Calculated properties

Within DFT (PBE), Ag2PbAsI (space group P3m1) is found to have a heat of formation of -0.13 eV atom⁻¹.